Relaxed structures from a DFT study of the As vacancy at the Ga core of the perfect 60° dislocation in GaAs (F-43m)

They can include metastable forms and reference structures, such as a clean host or a free molecule. Learned potentials proposed many of the starting structures, and made any amorphous part.

The defect in the dipole's cell (As287Ga288, charge +1), relaxed in r2SCAN:
575
Lattice="18.9511 -19.7375 -0.8986 22.6495 19.7375 0.508 0 0 16.0337" pbc="T T T"
As 24.891 -0.389 -0.188
Ga 27.136 0.511 -0.176
As 23.051 -3.684 0.023
Ga 18.343 -2.887 0.004
Ga 25.358 -2.824 0.027
Ga 23.199 -6.149 0.146
As 16.105 -3.766 0.087
As 20.633 -16.86 0.206
Ga 23.02 -16.023 0.205
As 23.186 -13.555 0.234
As 25.609 -10.266 0.233
Ga 20.933 -9.442 0.222
As 20.89 -6.98 0.165
As 27.964 -6.904 0.21
Ga 16.262 -6.21 0.222
As 30.349 -3.421 0.175
Ga 16.094 -16.031 0.266
As 16.26 -13.583 0.316
Ga 25.553 -12.762 0.254
Ga 18.574 -12.737 0.26
As 18.624 -10.282 0.263
Ga 27.954 -9.433 0.279
Ga 30.3 -5.992 0.281
Ga 14.04 -9.514 0.377
As 14.002 -7.085 0.385
Ga 11.649 -3.026 0.414
As 11.141 -0.652 0.385
As 11.745 -10.344 0.499
Ga 32.856 -2.809 0.48
Ga 9.476 -6.376 0.618
As 7.163 -7.056 0.724
As 9.474 -3.994 0.743
As 33.459 -0.368 0.664
As 40.423 -0.441 0.658
Ga 35.912 0.435 0.678
Ga 31.813 3.836 0.705
As 36.405 2.861 0.824
Ga 5.173 -2.86 0.874
Ga 34.373 6.975 0.932
Ga 1.197 0.441 1.045
As 32.036 6.238 1.031
As 5.71 -0.444 1.07
Ga 8.137 0.326 1.067
As 8.821 2.74 1.139
Ga 29.812 10.276 1.162
Ga 11.36 3.446 1.272
As 11.315 5.999 1.257
Ga 13.652 6.917 1.337
Ga 27.57 7.045 1.272
As 13.657 9.44 1.283
As 27.53 9.47 1.266
Ga 25.334 13.584 1.344
Ga 29.578 2.521 1.449
As 18.408 6.146 1.423
As 25.311 6.198 1.383
Ga 20.712 6.98 1.424
As 20.67 9.441 1.388
Ga 16.003 10.261 1.357
Ga 22.972 10.282 1.365
As 16.066 12.75 1.355
As 23.028 12.737 1.385
Ga 18.426 13.547 1.4
As 25.505 16.036 1.418
As 16.263 2.828 1.476
As 23.252 2.863 1.535
Ga 18.566 3.68 1.513
Ga 25.49 3.764 1.498
As 18.622 16.012 1.453
Ga 20.997 16.858 1.464
As 14.453 -0.551 1.551
Ga 16.684 0.379 1.677
As 21.386 -0.436 1.766
As 28.654 0.071 1.77
Ga 23.645 0.422 1.762
As 19.533 -3.717 2.028
Ga 21.811 -2.877 1.993
As 26.7 -3.514 2.069
Ga 14.937 -2.938 2.073
Ga 29.078 -2.581 2.111
As 17.175 -16.886 2.246
Ga 19.525 -16.016 2.215
Ga 22.044 -12.718 2.237
As 22.108 -10.247 2.226
Ga 24.445 -9.416 2.226
As 17.421 -7.02 2.225
As 24.433 -6.922 2.163
Ga 19.702 -6.172 2.158
Ga 26.772 -6.048 2.189
As 19.707 -13.558 2.255
Ga 15.148 -12.746 2.327
As 29.119 -10.317 2.299
Ga 17.472 -9.467 2.269
As 31.478 -6.889 2.312
As 15.179 -10.311 2.366
Ga 12.868 -6.279 2.406
As 12.754 -3.865 2.396
Ga 10.625 -9.542 2.529
Ga 33.858 -6.141 2.454
As 34.015 -3.653 2.497
As 10.611 -7.143 2.591
Ga 36.451 -2.88 2.562
As 36.957 -0.445 2.676
Ga 39.349 0.416 2.668
Ga 32.928 0.733 2.732
Ga 6.076 -6.212 2.753
Ga 8.464 -3.1 2.79
As 32.852 3.113 2.84
Ga 35.294 3.786 2.784
As 6.161 -3.781 2.853
As 35.48 6.195 2.925
As 2.271 -0.419 3.041
As 9.053 -0.733 3.093
Ga 4.651 0.434 3.073
As 5.2 2.863 3.104
Ga 7.653 3.618 3.138
Ga 30.952 7.074 3.074
As 30.956 9.48 3.134
As 7.758 6.112 3.163
Ga 10.139 6.887 3.239
As 12.673 2.699 3.315
Ga 28.696 3.819 3.291
As 28.697 6.24 3.254
Ga 12.489 10.312 3.266
Ga 26.397 10.296 3.284
As 26.429 12.733 3.329
Ga 13.153 0.227 3.434
Ga 14.995 3.629 3.436
As 14.881 6.116 3.365
As 21.882 6.159 3.435
Ga 17.208 6.958 3.412
Ga 24.155 7.013 3.392
As 17.181 9.436 3.371
As 24.112 9.459 3.362
Ga 19.509 10.257 3.392
As 19.574 12.723 3.402
Ga 21.902 13.561 3.398
Ga 24.435 16.885 3.438
As 19.783 2.855 3.54
Ga 22.058 3.705 3.521
As 22.099 16.019 3.457
As 26.503 2.947 3.568
As 17.911 -0.449 3.729
Ga 20.172 0.407 3.727
Ga 27.128 0.561 3.666
As 24.902 -0.407 3.78
As 23.043 -3.694 4.022
Ga 18.345 -2.883 4.01
Ga 25.349 -2.838 4.03
Ga 23.195 -6.157 4.149
As 16.108 -3.758 4.094
As 20.633 -16.862 4.207
Ga 16.05 -16.031 4.23
Ga 23.02 -16.023 4.209
As 23.186 -13.555 4.24
As 25.61 -10.266 4.239
Ga 20.928 -9.447 4.225
As 20.886 -6.985 4.168
As 27.966 -6.902 4.218
Ga 16.269 -6.199 4.229
As 30.349 -3.413 4.205
As 16.249 -13.584 4.317
Ga 25.553 -12.761 4.258
Ga 18.566 -12.74 4.26
As 18.619 -10.285 4.266
Ga 27.955 -9.432 4.279
Ga 30.304 -5.989 4.281
Ga 14.061 -9.487 4.389
As 14.012 -7.066 4.393
Ga 11.649 -3.029 4.421
As 11.142 -0.654 4.394
As 11.775 -10.297 4.513
Ga 32.855 -2.789 4.491
Ga 9.476 -6.38 4.623
As 7.164 -7.064 4.727
As 9.474 -3.997 4.749
As 40.423 -0.442 4.661
Ga 35.914 0.445 4.693
As 33.466 -0.353 4.769
As 36.339 2.878 4.776
Ga 5.174 -2.86 4.882
Ga 1.198 0.438 5.049
Ga 32.036 3.967 5.038
Ga 34.418 7.037 4.965
As 5.712 -0.443 5.078
Ga 8.14 0.327 5.075
As 8.823 2.741 5.148
As 32.106 6.351 5.059
Ga 29.81 10.265 5.164
As 29.83 3.11 5.287
Ga 11.364 3.446 5.281
As 11.316 5.999 5.265
Ga 13.654 6.916 5.346
Ga 27.55 7.062 5.266
As 13.659 9.44 5.292
As 27.519 9.483 5.273
Ga 25.334 13.584 5.349
As 18.408 6.147 5.433
As 25.293 6.204 5.405
Ga 20.711 6.979 5.434
As 20.671 9.44 5.398
Ga 16.004 10.26 5.366
Ga 22.972 10.283 5.374
As 16.067 12.749 5.365
As 23.029 12.738 5.394
Ga 18.426 13.545 5.408
As 25.506 16.036 5.426
As 16.262 2.829 5.484
Ga 18.565 3.682 5.52
Ga 25.379 3.769 5.541
As 18.622 16.012 5.46
Ga 20.998 16.857 5.47
As 14.454 -0.547 5.559
As 23.172 2.857 5.572
Ga 16.684 0.38 5.685
Ga 23.656 0.425 5.742
As 21.394 -0.44 5.763
As 28.259 -0.361 5.789
As 19.533 -3.716 6.034
Ga 21.81 -2.88 5.997
As 26.614 -3.655 6.078
Ga 14.939 -2.933 6.081
Ga 28.953 -2.758 6.145
As 17.15 -16.88 6.223
Ga 19.506 -16.021 6.205
Ga 22.031 -12.733 6.242
As 22.09 -10.268 6.232
Ga 24.422 -9.451 6.233
As 17.427 -7.014 6.232
As 24.393 -6.975 6.171
Ga 19.707 -6.17 6.165
Ga 26.719 -6.133 6.201
Ga 30.231 0.897 6.153
As 19.695 -13.565 6.257
Ga 15.173 -12.727 6.344
As 29.117 -10.316 6.304
Ga 17.484 -9.459 6.278
As 31.477 -6.886 6.319
As 15.198 -10.296 6.375
Ga 12.874 -6.269 6.416
As 12.756 -3.857 6.405
Ga 10.636 -9.523 6.542
Ga 33.855 -6.135 6.462
As 34.014 -3.647 6.506
As 10.616 -7.127 6.602
Ga 36.448 -2.876 6.566
As 36.965 -0.441 6.681
Ga 39.348 0.42 6.669
Ga 6.079 -6.214 6.758
Ga 8.467 -3.1 6.796
Ga 32.539 0.732 6.824
As 6.164 -3.782 6.859
Ga 35.443 3.794 6.854
As 35.531 6.211 6.939
As 2.269 -0.419 7.048
As 33.159 3.079 6.955
As 9.053 -0.732 7.101
Ga 4.649 0.434 7.079
As 5.197 2.863 7.11
Ga 7.651 3.619 7.144
Ga 30.979 7.116 7.097
As 30.962 9.515 7.15
As 7.756 6.113 7.17
Ga 10.138 6.888 7.245
As 12.678 2.702 7.326
Ga 28.711 3.931 7.272
As 28.698 6.329 7.268
Ga 12.487 10.315 7.272
Ga 26.391 10.306 7.294
As 26.428 12.74 7.338
Ga 13.156 0.23 7.444
Ga 15.002 3.631 7.449
As 14.883 6.117 7.376
Ga 17.212 6.958 7.424
Ga 24.148 7.023 7.407
As 17.184 9.435 7.381
As 24.108 9.467 7.377
Ga 19.512 10.257 7.402
As 19.575 12.724 7.411
Ga 21.903 13.561 7.408
Ga 24.436 16.884 7.446
As 26.568 2.915 7.514
As 21.878 6.16 7.45
As 22.098 16.02 7.466
As 19.757 2.85 7.564
Ga 22.018 3.704 7.556
As 17.914 -0.45 7.735
Ga 20.177 0.405 7.73
As 24.822 -0.438 7.807
Ga 27.036 0.494 7.753
As 23.022 -3.712 8.034
Ga 18.346 -2.884 8.017
Ga 25.326 -2.874 8.038
As 16.109 -3.756 8.103
As 20.618 -16.859 8.207
Ga 23.009 -16.026 8.213
As 23.179 -13.56 8.247
As 25.603 -10.277 8.248
Ga 20.928 -9.453 8.236
As 20.877 -6.993 8.179
As 27.958 -6.924 8.227
Ga 16.274 -6.195 8.237
Ga 23.184 -6.174 8.16
As 30.337 -3.441 8.211
Ga 16.12 -16.035 8.263
As 16.271 -13.583 8.33
Ga 25.548 -12.769 8.267
Ga 18.576 -12.74 8.273
As 18.623 -10.286 8.277
Ga 27.951 -9.444 8.291
Ga 30.299 -6 8.294
Ga 14.071 -9.48 8.396
As 14.017 -7.06 8.402
Ga 11.652 -3.023 8.431
As 11.143 -0.649 8.402
As 11.786 -10.29 8.52
Ga 32.869 -2.76 8.503
Ga 9.479 -6.371 8.634
As 7.165 -7.05 8.74
As 40.421 -0.436 8.666
As 33.517 -0.342 8.74
Ga 35.917 0.436 8.7
As 9.477 -3.99 8.76
As 36.462 2.858 8.821
Ga 5.174 -2.86 8.889
Ga 32.125 3.972 8.992
Ga 34.441 7.044 8.967
As 5.708 -0.442 9.086
Ga 8.136 0.326 9.082
Ga 1.194 0.441 9.055
As 32.129 6.357 9.067
As 8.819 2.741 9.155
As 29.899 3.109 9.203
Ga 29.814 10.282 9.179
Ga 11.361 3.447 9.288
As 11.314 6 9.272
Ga 27.546 7.099 9.282
As 13.657 9.441 9.298
As 27.518 9.511 9.29
As 18.411 6.147 9.448
As 25.308 6.193 9.403
Ga 13.652 6.917 9.354
As 20.672 9.441 9.411
Ga 16.003 10.261 9.373
Ga 22.974 10.286 9.39
As 23.029 12.741 9.406
As 16.067 12.751 9.371
Ga 18.425 13.55 9.415
Ga 25.336 13.583 9.363
As 25.506 16.036 9.436
As 16.268 2.831 9.505
Ga 25.43 3.749 9.506
Ga 20.715 6.98 9.45
As 18.621 16.017 9.466
Ga 20.996 16.863 9.477
As 14.46 -0.544 9.569
As 23.206 2.857 9.572
Ga 18.572 3.682 9.551
Ga 16.693 0.382 9.696
As 21.369 -0.446 9.782
As 28.271 -0.361 9.811
Ga 23.622 0.417 9.772
As 19.527 -3.719 10.045
Ga 21.802 -2.885 10.009
As 26.608 -3.661 10.086
Ga 14.943 -2.93 10.091
Ga 28.948 -2.774 10.143
Ga 30.265 0.894 10.099
Ga 19.528 -16.022 10.23
As 22.09 -10.269 10.244
Ga 24.422 -9.455 10.243
As 17.425 -7.014 10.242
As 24.39 -6.979 10.181
Ga 19.704 -6.172 10.176
Ga 26.717 -6.141 10.207
As 17.19 -16.885 10.259
As 19.702 -13.565 10.272
Ga 15.182 -12.727 10.35
Ga 22.035 -12.734 10.254
As 29.115 -10.323 10.315
Ga 17.486 -9.459 10.287
As 31.476 -6.895 10.328
As 15.202 -10.296 10.383
Ga 12.878 -6.265 10.425
As 12.759 -3.853 10.415
Ga 10.642 -9.518 10.547
Ga 33.855 -6.138 10.468
As 34.018 -3.654 10.509
As 10.62 -7.123 10.611
Ga 36.452 -2.874 10.578
As 36.979 -0.442 10.687
Ga 39.356 0.419 10.683
Ga 6.077 -6.206 10.769
Ga 8.466 -3.097 10.807
Ga 32.577 0.709 10.776
Ga 35.48 3.789 10.845
As 6.162 -3.776 10.87
As 33.203 3.062 10.923
As 35.542 6.208 10.943
As 9.054 -0.73 11.11
As 2.264 -0.415 11.057
Ga 4.646 0.434 11.088
As 5.189 2.863 11.117
Ga 31.001 7.118 11.098
Ga 7.645 3.617 11.152
Ga 28.747 3.929 11.192
As 7.753 6.109 11.179
As 30.969 9.517 11.158
As 12.671 2.702 11.334
As 28.719 6.326 11.256
Ga 10.135 6.885 11.255
Ga 12.486 10.31 11.282
Ga 26.397 10.303 11.319
As 14.879 6.118 11.384
Ga 17.208 6.96 11.433
Ga 24.167 7.01 11.411
As 17.18 9.438 11.388
As 24.116 9.458 11.387
Ga 19.508 10.261 11.41
As 19.573 12.728 11.419
As 26.43 12.739 11.355
Ga 21.901 13.567 11.417
Ga 13.155 0.23 11.45
As 26.61 2.914 11.506
Ga 14.993 3.631 11.458
As 21.894 6.157 11.464
As 22.096 16.026 11.474
Ga 24.434 16.888 11.455
As 19.808 2.859 11.586
Ga 22.092 3.705 11.584
As 17.919 -0.444 11.751
As 24.828 -0.436 11.816
Ga 20.182 0.41 11.755
Ga 27.045 0.491 11.769
As 23.022 -3.709 12.045
Ga 18.35 -2.879 12.03
Ga 25.327 -2.873 12.047
As 16.112 -3.754 12.114
As 20.629 -16.86 12.231
Ga 23.015 -16.026 12.23
Ga 20.927 -9.452 12.247
As 20.877 -6.992 12.189
As 27.958 -6.923 12.236
Ga 16.275 -6.194 12.247
Ga 23.184 -6.172 12.17
As 30.34 -3.444 12.211
Ga 16.117 -16.036 12.28
As 16.268 -13.584 12.342
As 23.183 -13.56 12.259
Ga 25.55 -12.768 12.278
Ga 18.575 -12.74 12.285
As 18.621 -10.286 12.288
As 25.605 -10.276 12.258
Ga 27.951 -9.444 12.3
Ga 30.299 -6.001 12.3
Ga 14.071 -9.481 12.402
As 14.018 -7.06 12.411
Ga 11.651 -3.022 12.441
As 11.143 -0.647 12.412
As 11.787 -10.293 12.526
Ga 32.872 -2.767 12.501
Ga 9.479 -6.372 12.642
As 7.165 -7.048 12.748
As 33.522 -0.353 12.724
As 40.42 -0.437 12.685
Ga 35.92 0.432 12.698
As 9.476 -3.991 12.768
As 36.455 2.856 12.838
Ga 5.172 -2.858 12.9
Ga 32.17 3.949 12.933
Ga 34.437 7.041 12.961
As 5.708 -0.441 13.095
Ga 8.137 0.327 13.092
Ga 1.195 0.441 13.07
As 29.947 3.075 13.11
As 32.13 6.34 13.072
As 8.817 2.742 13.164
Ga 29.816 10.285 13.182
Ga 11.357 3.447 13.298
As 11.312 6 13.283
Ga 27.58 7.058 13.291
As 13.656 9.441 13.309
As 27.536 9.481 13.306
As 25.331 6.196 13.42
Ga 13.65 6.918 13.363
As 20.67 9.443 13.416
Ga 16.001 10.262 13.382
Ga 22.972 10.284 13.393
As 16.066 12.75 13.379
As 23.028 12.74 13.411
Ga 18.425 13.55 13.425
Ga 25.334 13.588 13.373
As 25.504 16.04 13.445
As 16.264 2.83 13.505
Ga 18.568 3.682 13.546
As 18.41 6.147 13.451
Ga 20.713 6.981 13.454
As 18.622 16.016 13.478
Ga 20.996 16.862 13.489
As 14.455 -0.547 13.577
As 23.316 2.874 13.617
Ga 25.572 3.769 13.552
Ga 16.686 0.381 13.705
As 21.403 -0.427 13.8
As 28.254 -0.361 13.827
Ga 23.668 0.429 13.799
Ga 21.817 -2.871 14.024
As 19.538 -3.71 14.057
As 26.612 -3.653 14.096
Ga 14.941 -2.933 14.1
Ga 28.951 -2.764 14.133
Ga 30.257 0.872 14.066
Ga 19.522 -16.021 14.246
As 24.393 -6.973 14.19
Ga 19.709 -6.166 14.187
Ga 26.719 -6.132 14.213
As 17.174 -16.884 14.281
As 19.701 -13.564 14.283
Ga 22.036 -12.732 14.264
As 22.092 -10.266 14.254
As 29.116 -10.315 14.327
Ga 17.484 -9.458 14.298
Ga 24.424 -9.45 14.251
As 17.428 -7.013 14.252
As 31.477 -6.885 14.339
Ga 15.174 -12.729 14.358
As 15.195 -10.298 14.393
Ga 12.876 -6.268 14.433
As 12.757 -3.856 14.423
Ga 33.857 -6.138 14.477
As 34.02 -3.653 14.515
Ga 10.645 -9.518 14.552
As 10.62 -7.124 14.619
Ga 36.451 -2.879 14.589
As 36.962 -0.444 14.7
Ga 39.349 0.42 14.7
Ga 32.559 0.702 14.728
Ga 6.076 -6.211 14.779
Ga 8.465 -3.1 14.815
As 6.161 -3.78 14.878
As 33.177 3.037 14.906
Ga 35.465 3.796 14.856
As 35.525 6.207 14.949
As 9.051 -0.732 15.119
As 2.268 -0.416 15.068
Ga 4.649 0.435 15.099
As 5.197 2.864 15.13
Ga 31 7.145 15.093
Ga 7.65 3.619 15.164
Ga 29.086 3.876 15.23
As 7.756 6.113 15.19
As 30.971 9.534 15.164
As 12.672 2.7 15.341
As 28.757 6.273 15.286
Ga 10.137 6.889 15.266
Ga 12.486 10.316 15.292
Ga 26.397 10.298 15.319
As 14.88 6.117 15.391
Ga 17.207 6.96 15.439
Ga 24.161 7.014 15.417
As 17.18 9.437 15.396
As 24.113 9.46 15.388
Ga 19.508 10.259 15.417
As 19.573 12.726 15.427
As 26.429 12.734 15.359
Ga 21.901 13.563 15.424
Ga 13.153 0.228 15.459
Ga 14.994 3.63 15.462
As 21.888 6.158 15.462
As 22.097 16.021 15.483
Ga 24.434 16.888 15.465
As 19.788 2.854 15.571
As 26.828 2.951 15.608
Ga 22.064 3.702 15.562
As 17.913 -0.451 15.756
Ga 20.175 0.406 15.756
